Calculated properties

According to DFT-LDA, rhombohedral Al1 Pd1 (R-3m) has a density of states within about 0.4 eV of the Fermi level of 0.318 states/eV per atom.